Computed values

Task: estimate the optB88-vdW//r²SCAN+rVV10 result for the reaction aniline → NHPh* + H* (by N-H scission, opening one of the surface's Si-O bonds) on methylated a-SiO2 representing SiOCH, with surface densities of 2.8 nm⁻² for Si-CH3 and 1.4 nm⁻² for OH (1.45 nm² of surface per supercell) (remark: not checked against measurements; one patch of a glass that a learned potential made; the slab may have a lower form).
Answer: ΔEr for forming the adsorbed products from the non-interacting reactants -0.53 eV